Simulation summary

[r2SCAN+rVV10] wurtzite ZnO with 50% Ca on the cation sublattice, relaxed lattice parameters and positions (zero stress), one Zn24Ca24O48 SQS, no configurational averaging (remark: not checked against measurements): ε11^S (static, ⊥ c) = 8.48, c-axis static dielectric constant, strain-clamped = 13.68
[r2SCAN+rVV10] wurtzite GaN with Be on 8.33% of the cation sites and Hf on 8.33% of the cation sites, stress-free, one quasi-random Ga40Be4Hf4N48 cell (remark: not checked against measurements): ε11^S (static, ⊥ c) = 10.16, c-axis static dielectric constant, strain-clamped = 11.90